{"formula": "alpha-Al2O3", "sg": "R-3c, no. 167", "case": "Cu interstitial migration, path: the lowest for long-range travel, charge +2", "xc": "DFT (PBEsol)", "remark": "the supercell may bias an open shell's anisotropy; not checked against measurements", "lowest principal value of the saddle's elastic dipole less the ground state's orientation average (positive if it expands the crystal) [eV]": 1.6, "middle principal value of the saddle's elastic dipole less the ground state's orientation average (positive if it expands the crystal) [eV]": 4.9, "highest principal value of the saddle's elastic dipole less the ground state's orientation average (positive if it expands the crystal) [eV]": 13.2}
{"formula": "diamond-cubic Ge", "sg": "Fd-3m, no. 227", "case": "H interstitial migration, path: the lowest for long-range travel, charge +1", "xc": "hybrid DFT (HSE06)", "remark": "the same calculation in r2SCAN missed its lab check", "lowest principal value of the saddle's elastic dipole less the ground state's orientation average (positive if it expands the crystal) [eV]": -2.9, "middle principal value of the saddle's elastic dipole less the ground state's orientation average (positive if it expands the crystal) [eV]": -2.8, "highest principal value of the saddle's elastic dipole less the ground state's orientation average (positive if it expands the crystal) [eV]": -1.4}
{"formula": "fcc Ir", "case": "N interstitial migration, path: the lowest for long-range travel", "xc": "RPBE", "remark": "the same calculation in PBEsol missed its lab check", "lowest principal value of the saddle's elastic dipole less the ground state's orientation average (positive if it expands the crystal) [eV]": -6.6, "middle principal value of the saddle's elastic dipole less the ground state's orientation average (positive if it expands the crystal) [eV]": 5.4, "highest principal value of the saddle's elastic dipole less the ground state's orientation average (positive if it expands the crystal) [eV]": 5.4}
{"formula": "bixbyite In2O3", "case": "S interstitial migration, path: the lowest for long-range travel, charge +2", "xc": "hybrid DFT (HSE06)", "remark": "a rival form or path lies close; not checked against measurements", "lowest principal value of the saddle's elastic dipole less the ground state's orientation average (positive if it expands the crystal) [eV]": -7.4, "middle principal value of the saddle's elastic dipole less the ground state's orientation average (positive if it expands the crystal) [eV]": -6.0, "highest principal value of the saddle's elastic dipole less the ground state's orientation average (positive if it expands the crystal) [eV]": 12.0}
{"formula": "α-quartz SiO2", "sg": "P3_221, no. 154", "case": "P interstitial migration, path: the lowest for long-range travel along one line, charge -1", "xc": "hybrid DFT (HSE06)", "remark": "a rival form or path lies close; not checked against measurements", "lowest principal value of the saddle's elastic dipole less the ground state's orientation average (positive if it expands the crystal) [eV]": -9.4, "middle principal value of the saddle's elastic dipole less the ground state's orientation average (positive if it expands the crystal) [eV]": -5.0, "highest principal value of the saddle's elastic dipole less the ground state's orientation average (positive if it expands the crystal) [eV]": 1.6}
{"formula": "wurtzite ZnO", "sg": "P6_3mc, no. 186", "case": "In interstitial migration, path: the lowest for long-range travel within one plane, charge +3", "xc": "DFT (PBEsol)", "remark": "depends on the cell's size; not checked against measurements", "lowest principal value of the saddle's elastic dipole less the ground state's orientation average (positive if it expands the crystal) [eV]": -2.5, "middle principal value of the saddle's elastic dipole less the ground state's orientation average (positive if it expands the crystal) [eV]": -0.5, "highest principal value of the saddle's elastic dipole less the ground state's orientation average (positive if it expands the crystal) [eV]": 2.8}
{"formula": "wurtzite GaN", "sg": "P63mc", "case": "W migration by the interstitial mechanism, path: the lowest for long-range travel within one plane, charge +2", "xc": "DFT (PBEsol)", "remark": "a rival form or path lies close; the supercell may bias an open shell's anisotropy; not checked against measurements", "lowest principal value of the saddle's elastic dipole less the ground state's orientation average (positive if it expands the crystal) [eV]": -8.8, "middle principal value of the saddle's elastic dipole less the ground state's orientation average (positive if it expands the crystal) [eV]": 3.0, "highest principal value of the saddle's elastic dipole less the ground state's orientation average (positive if it expands the crystal) [eV]": 7.8}
{"formula": "rock-salt MgO", "case": "Ge interstitial migration, path: the lowest for long-range travel within one plane, charge 0", "xc": "DFT (r2SCAN)", "remark": "not checked against measurements", "lowest principal value of the saddle's elastic dipole less the ground state's orientation average (positive if it expands the crystal) [eV]": -14.6, "middle principal value of the saddle's elastic dipole less the ground state's orientation average (positive if it expands the crystal) [eV]": 3.2, "highest principal value of the saddle's elastic dipole less the ground state's orientation average (positive if it expands the crystal) [eV]": 16.1}
{"formula": "alpha-quartz GeO2", "sg": "P3121", "case": "As migration by the interstitial mechanism, path: the lowest for long-range travel along one line, charge +3", "xc": "DFT (PBEsol)", "remark": "a rival form or path lies close; not checked against measurements", "lowest principal value of the saddle's elastic dipole less the ground state's orientation average (positive if it expands the crystal) [eV]": -6.3, "middle principal value of the saddle's elastic dipole less the ground state's orientation average (positive if it expands the crystal) [eV]": 0.0, "highest principal value of the saddle's elastic dipole less the ground state's orientation average (positive if it expands the crystal) [eV]": 1.9}
{"formula": "cubic Sc2O3", "sg": "Ia-3, no. 206", "case": "F interstitial migration, path: the lowest for long-range travel, charge -1", "xc": "DFT (PBEsol)", "remark": "not checked against measurements", "lowest principal value of the saddle's elastic dipole less the ground state's orientation average (positive if it expands the crystal) [eV]": -1.3, "middle principal value of the saddle's elastic dipole less the ground state's orientation average (positive if it expands the crystal) [eV]": -0.4, "highest principal value of the saddle's elastic dipole less the ground state's orientation average (positive if it expands the crystal) [eV]": 5.8}
{"formula": "Si2N2O", "sg": "Cmc21", "case": "Sn migration by the interstitial mechanism, path: the lowest for long-range travel along one line, charge 0", "xc": "DFT (PBEsol)", "remark": "not checked against measurements", "lowest principal value of the saddle's elastic dipole less the ground state's orientation average (positive if it expands the crystal) [eV]": 1.5, "middle principal value of the saddle's elastic dipole less the ground state's orientation average (positive if it expands the crystal) [eV]": 6.7, "highest principal value of the saddle's elastic dipole less the ground state's orientation average (positive if it expands the crystal) [eV]": 15.9}
{"formula": "fcc Ag", "case": "diffusion of Ag-site Zr via Ag vacancies, path: the lowest for long-range travel", "xc": "RPBE", "remark": "a rival form or path lies close; the same calculation in PBEsol missed its lab check", "lowest principal value of the saddle's elastic dipole less the ground state's orientation average (positive if it expands the crystal) [eV]": -3.3, "middle principal value of the saddle's elastic dipole less the ground state's orientation average (positive if it expands the crystal) [eV]": -0.3, "highest principal value of the saddle's elastic dipole less the ground state's orientation average (positive if it expands the crystal) [eV]": 3.4}